Computed values

Crystal & Space group & Case & Theory & Remark & Result \\
\hline
the aqueous cleavage of the Si-N bond of Si(OH)3-NHSi(OH)3 (a cluster model of silicon nitride) by water (helped by H3PO4) & - & 3 further explicit waters, etchant at 1 mol/L, associative path & PBE0-D3(BJ)/SMD//B3LYP-D4 & this method missed its lab check & G(reactant complex) − G(separated reactants) at 25 °C 9.6 kJ mol⁻¹; Gibbs free energy of the first transition state (Si-O bond formation) relative to the separated reactants at 25 °C 43.2 kJ mol⁻¹; ΔG$_{IM}$ relative to the sum of the isolated reactants (adduct intermediate, T = 25 °C) 21.6 kJ mol⁻¹; free energy of the product complex with respect to the isolated reactants at 25 °C -47.6 kJ mol⁻¹ \\
dissociative electron attachment to gas-phase RuF(CO)$_{3}$ yielding F⁻ and Ru(CO)$_{3}$ & - & - & B2GP-PLYP-D3(BJ)//ωB97X-D3(BJ) & not checked against measurements & thermodynamic threshold (T = 0 K) 0.57 eV \\
P21/c HfO$_{2}$ co-doped with 3.12% La and 3.12% Sc on the cation sublattice, charge-compensated by vacancies on 1.56% of O sites & - & stress-free, one quasi-random Hf30LaScO63 cell & HSE06 on r2SCAN+rVV10 geometries & not checked against measurements & calculated E$_{g}$ (counting any defect levels) 5.05 eV \\
LuIrGe & Pnma & r2SCAN structure, axes b < a < c & LAK & - & G/A (ballistic) across (111) 0.220 ×10¹⁵ S/m² \\